TASK run on Si dangling bond (backed by two Si and one O) near the interface of SiO2 on Si(001) (model 3), at a depth of 0.8 Å in the Si from interface 2 (remark: one site in one model; shallow levels aren't counted) finished: stable charge with the Fermi level at the VBM of Si = 1 e, stable charge with the Fermi level at the CBM of Si = 0.00 e